Computed values

Br substituting for O (Br_O) in monoclinic HfO₂ (on the O site with 3 Hf neighbours at a mean 2.08 Å, net spin 1 μB at charge +2 and 0 μB at charge +1) was studied in DFT (r2SCAN) (remark: it has rearranged away from the named sites; one charge is never the lowest (negative U); the host also self-traps holes; from an extrapolated curve; such barriers missed their lab check, and real ones can be far lower), where its classical capture barrier from the configuration-coordinate curves (hole capture at charge +1) equals 0.23 eV and its Marcus capture barrier (hole capture at charge +1) equals 0.25 eV.
Within HISS, C on N's site in beta-Si3N4 (P63/m) (on the N site with 3 Si neighbours at a mean 1.73 Å, net spin 0 μB at charge +1 and 1 μB at charge 0) (remark: one vibration describes it poorly; such barriers missed their lab check, and real ones can be far lower) is found to have a classical capture barrier from the configuration-coordinate curves (electron capture at charge +1) of 0.56 eV and a classical capture barrier from the configuration-coordinate curves (hole capture at charge 0) of 0.00 eV.